Simulation summary

Within GGA-PBE, tetragonal ZrO2(100) (10.8 Å film) is found to have an electron affinity of 2.47 eV. Measurements on ZrO2 (phase not stated) find an electron affinity of 2.4 eV.